Simulation summary

| Compound | Symmetry | System | Method | Remark | Result |
|---|---|---|---|---|---|
| non-crystalline In–Ga–Zn oxide with [In]:[Ga]:[Zn] = 1:2:1 | - | Ga atom (bonded to 5 O; 3.87 Å from the defect) at an O vacancy (charge +2; the missing O was bonded to 1 In and 2 Ga; nearest metals In at 1.8 Å, Ga at 1.9 Å, Ga at 2.2 Å, Ga at 3.5 Å and Zn at 3.7 Å) | LAK on r²SCAN geometries | such values missed their lab check; a learned potential made the glass; includes a lasting rearrangement of the glass | ⁷¹Ga quadrupole coupling constant (C_Q) 18.8 MHz |
| gaseous FeI2 | - | name: iron diiodide | PBE0-D3(BJ)//ωB97X-D3(BJ) | not checked against measurements; a ground state's spin is unsure | AIE 9.12 eV |
| Cl in place of one Ni atom 3.8 Å below the Ni-terminated δ-Ni2Si(100) surface | - | axes b < a < c, Cl relaxes off the site | r²SCAN+rVV10 on rescaled rev-vdW-DF2 geometries | the same calculation in rev-vdW-DF2 missed its lab check on pure metals; the clean slab may be magnetic | substitution energy with Cl referenced to HCl(g) − ½ H<sub>2</sub>(g) and Ni to ferromagnetic bulk Ni 4.56 eV |
| amorphous InGaO_x (In/Ga = 1/5) | - | O atom (neighbours Ga at 1.89 Å (which has 5 O), In at 2.11 Å (6 O), In at 2.14 Å (5 O); 2.81 Å from the defect) at an O vacancy holding one H (charge -1; as H on metal; the missing O was bonded to 1 In and 2 Ga; nearest metals Ga at 1.9 Å, In at 2.0 Å, Ga at 2.4 Å, Ga at 3.4 Å and Ga at 3.6 Å) | r²SCAN ΔSCF | not checked against measurements; a learned potential made the glass; metals trap two of the electrons, and in HSE06 such forms are almost never as stable as charge +1; without the cell's charged background, about 0.2 eV higher per unit of positive charge | ΔE<sub>B</sub>(O 1s) with respect to the pristine-film O average -0.80 eV |
| isolated Ag adatom on free-standing graphene containing a Stone-Wales defect | - | - | HSE06+rVV10 on r²SCAN+rVV10 geometries | not checked against measurements; the atom heals the defect | barrier to cross the sheet from its landing position 6.14 eV |
| β-ZrF4(100) with one added ZrF4 unit | - | reaction Zr(hfac)* + 3 F* → ZrF3(hfac)(g) at the added Zr atom (originally bonded to 6 F), 1.54 nm² cell | rev-vdW-DF2//r²SCAN+rVV10 | not checked against measurements | E<sub>des</sub> of the etch product 1.73 eV |
| B on S's site in free-standing monolayer 1T-HfS2 | - | - | DFT-HSE06 | such sites, shapes and spins missed their lab check | spin magnetic moment per supercell, charge state +2 1 μ_B; shortest B–S interatomic distance at charge +2 1.89 Å; Bader charge of B for the defect in charge state +2 0.07 e; spin magnetic moment per supercell, charge state +1 0.0 μ_B; shortest B–S interatomic distance at charge +1 1.94 Å; Bader charge of B for the defect in charge state +1 -0.27 e |
| 4H-silicon carbide | P6<sub>3</sub>mc | P–vacancy pair moving on the Si sublattice, path: the lowest for long-range travel within one plane, charge -2 | DFT-HSE06 | not checked against measurements | migration barrier E<sub>m</sub> 3.61 eV |
| Cl on O's site in a stack of orthorhombic Hf0.5Zr0.5O2 between W(001) electrodes with 6.0 more O per nm² | - | interface #1, 1.5 Å from the electrode's outermost atomic layer, first shell of 1 W and 2 Zr, 7.5×10¹³/cm² | LAK | one site in one model; the defect moves or rebonds away from this site; only its sign was checked against measurements | electron barrier shift (positive for an increase in effective work function) 0.00 eV |
| amorphous In-Y oxide (In:Y = 5:1) | - | - | DFT-r2SCAN | a learned potential made the glass; not checked against measurements | percentage of In atoms with coordination number 4 2 %; percentage of In atoms with coordination number 5 39 %; percentage of In atoms with coordination number 6 58 %; percentage of In atoms with coordination number 7 1 % |
| Si-terminated PtSi(011) with adsorbed cyclo[CH<sub>2</sub>CHCHCHCH<sub>2</sub>CHCHCH] (axes b < a < c) | - | - | rev-vdW-DF2 | this method missed its lab check | formation energy (reference species: CH<sub>4</sub>(g), H<sub>2</sub>(g)) 6.82 eV |
| otherwise H-covered Si(001)-2×1 | - | band of the wag of SbH2 bonded to Ge (one mode per cell) at the reacting site after the step SbH3(g) → SbH2* + H* (at the two atoms of one dimer (bare Ge and bare Ge)), 2.4 nm² cell | r²SCAN+rVV10 | not checked against measurements; this method's intensities are noisy on Si and Ge, and weak ones by twofold or more; the product may have lower forms | out-of-plane IR intensity per cell 12 km/mol |
| neutral Ca atom interacting with a neutral Tc atom in vacuum | - | ΔE = E<sub>pair</sub> − ΣE_atom, lowest electronic state identified | scalar-relativistic r²SCAN | not checked against measurements; r2SCAN's free Tc atom has a configuration that isn't the lowest in CCSD(T) | pair interaction energy at an interatomic distance of 1.5 Å 9.529 eV; pair interaction energy at an interatomic distance of 1.6 Å 5.195 eV; pair interaction energy at an interatomic distance of 1.8 Å 1.223 eV; pair interaction energy at an interatomic distance of 2 Å -0.433 eV; pair interaction energy at an interatomic distance of 2.2 Å -1.094 eV |
| SiH2(NEt2)2 adsorbed on bare bixbyite Y2O3(111) | - | non-dissociative adsorption, θ = 0.52 nm⁻² | ωB97M-V//r²SCAN+rVV10 | not checked against measurements | E<sub>slab</sub>+ads − E<sub>slab</sub> − E<sub>ads</sub>,free -2.49 eV |
| gas-phase formation of SiHCl(CH<sub>3</sub>)<sub>2</sub> and AlH<sub>2</sub>(CH<sub>3</sub>) from SiCl(CH<sub>3</sub>)<sub>3</sub> and AlH<sub>3</sub> via ligand exchange | - | - | transition-state theory with Eckart tunneling on ωB97M-V//ωB97X-D3(BJ) | not checked against measurements | log10 of the ratio of reaction rate to collision rate at 100 °C in the high-pressure limit -18.2; log10 of the ratio of reaction rate to collision rate at 200 °C in the high-pressure limit -15.4; log10 of the ratio of reaction rate to collision rate at 300 °C in the high-pressure limit -13.5; log10 of the ratio of reaction rate to collision rate at 400 °C in the high-pressure limit -12.2 |
| polar o-ZrO<sub>2</sub> co-doped on the cation sublattice with Ga (6.25%) and Ta (6.25%) | - | fully relaxed, single Zr<sub>28</sub>Ga<sub>2</sub>Ta<sub>2</sub>O<sub>64</sub> SQS | DFT-HSE06 | - | mean static dielectric constant at fixed strain 26.4; ε<sub>11</sub>^S (static, a = long axis) 20.7; clamped static relative permittivity along b 29.0; ε<sub>c</sub> at fixed strain (static, polar axis) 29.6 |